DFT-PBEsol run on rhombohedral YHfN₂ (R-3m, #166) finished: Debye temperature from elastic constants = 581.4 K
DFT-PBEsol run on hexagonal ordered LiBaSb₀.₅As₀.₅ (P-6m2, #187) finished: Debye temperature from elastic constants = 254.5 K
DFT-PBEsol run on tetragonal BeZn₄STe₄ (I-4, #82) finished: Debye temperature from elastic constants = 262.0 K
DFT (LDA) run on tetragonal BeSiSb₂ (I-42d, #122) finished: Debye temperature from elastic constants = 341.2 K
DFT-PBEsol run on monoclinic Li₂ZnGeS₂Se₂ (C2, #5) finished: Debye temperature from elastic constants = 267.7 K
DFT-PBEsol run on orthorhombic Sc₂Ni₂Si (Immm, #71) finished: Debye temperature from elastic constants = 410.1 K
DFT-PBEsol run on tetragonal SrBaZnN₂ (I4mm, #107) finished: Debye temperature from elastic constants = 287.1 K
DFT-PBEsol run on tetragonal Pd₂PtCu (P4/mmm, #123) finished: Debye temperature from elastic constants = 295.6 K
DFT-PBEsol run on orthorhombic Ni₃Cu₂Ge (Cmmm, #65) finished: Debye temperature from elastic constants = 426.8 K
DFT-PBEsol run on tetragonal ordered BaZr₀.₅Ti₀.₅N₂ (I-4, #82) finished: Debye temperature from elastic constants = 302.4 K
DFT-PBEsol run on Mo2SiP (Pmn21) finished: Debye temperature from elastic constants = 566.0 K
DFT-PBEsol run on huanzalaite (MgWO₄) finished: Debye temperature from elastic constants = 465.2 K
DFT-PBEsol run on rhombohedral ordered Mg₀.₂₅Cd₀.₂₅Zn₀.₅Te (R3m, #160) finished: Debye temperature from elastic constants = 189.6 K
DFT-PBEsol run on monoclinic Sc₂Si₂Se₇ (C2/m, #12) finished: Debye temperature from elastic constants = 262.8 K
DFT-PBEsol run on cubic W₃Rh (Pm-3m, #221) finished: Debye temperature from elastic constants = 310.6 K
DFT-PBEsol run on monoclinic ordered Cs₀.₅K₁.₅AuAs (Pm, #6) finished: Debye temperature from elastic constants = 135.6 K